Computed values

At the r²SCAN level, Ag₃BO₃ (space group No. 167) (gap: HSE06, wavelength: 589, thickness: 500) shows a calculated Kane parameter E_p for the transition across the lowest direct bandgap of 0.00 eV.
According to r²SCAN+U, Sr₂Cu(PO₄)₂ (space group No. 12) has a calculated Kane parameter E_p for the transition across the lowest direct bandgap of 0.15 eV, a calculated energy of the absorption threshold above the fundamental gap of 0.07 eV, a birefringence Δn at 589 nm of 0.168 and a n(589 nm) of 1.78.
At the r²SCAN+U level, MgV₂O₅ (space group No. 63) shows a calculated Kane parameter E_p for the transition across the lowest direct bandgap of 0.00 eV, a calculated energy of the absorption threshold above the fundamental gap of 0.17 eV, a birefringence Δn at 589 nm of 0.245 and a n(589 nm) of 2.14.
At the r²SCAN level, LiAlTe₂ (space group No. 122) shows a calculated Kane parameter E_p for the transition across the lowest direct bandgap of 0.00 eV.
According to r²SCAN+rVV10, AgGaTe2 (space group I-42d) has a calculated Kane parameter E_p for the transition across the lowest direct bandgap of 3.41 eV.
At the r²SCAN level, AgIn2SbTe2 (space group I-4m2) shows a calculated Kane parameter E_p for the transition across the lowest direct bandgap of 4.90 eV.
According to r²SCAN+rVV10, CaSn4Te5 (space group I4/mmm) has a calculated Kane parameter E_p for the transition across the lowest direct bandgap of 1.93 eV.
At the r²SCAN level, Zn₂NiTa₂O₈ (space group No. 15) shows a calculated Kane parameter E_p for the transition across the lowest direct bandgap of 0.03 eV.